Simulation summary

Crystal & Space group & Method & Remark & Result \\
\hline
NaBC & P63/mmc & hybrid DFT (HSE06) & - & calculated electronic band gap 1.80 eV \\
tetragonal Zn4SnSb & P4/mmm, no. 123 & DFT (PBEsol) & - & isotropic shear modulus μ (Hill approximation) 23.40 GPa; VRH-averaged elastic modulus E 62.04 GPa; elastic constant C11 93.72 GPa; elastic constant C12 41.20 GPa; elastic constant C13 43.12 GPa; elastic constant C33 90.56 GPa \\
NbOsP & F-43m & DFT (PBEsol) & doubtful: the gap is so narrow that the bands may be crossed or inverted & calculated electronic band gap 0.08 eV \\
Fe7Mn & Im-3m & DFT (PBEsol) & - & calculated electronic band gap 0.00 eV \\